Simulation summary

| crystal | method | result |
|---|---|---|
| 3-fold coordinated VO with a neighboring Ti atom in HfO2 for Δμ(O) = −1.6 eV | DFT-HSE06 | first-electron thermal trap depth below the CBM 2.48 eV; defect correlation energy U 0.724 eV; binding energy Eb 0.527 eV |
| fourfold F beside Ti in Y2O3 at Δμ(O) = −2 eV | VASP (PBEsol, Makov-Payne) | first-electron thermal trap depth below the CBM 1.04 eV; structural relaxation energy associated with the first electron 1.08 eV; binding energy Eb -0.0591 eV |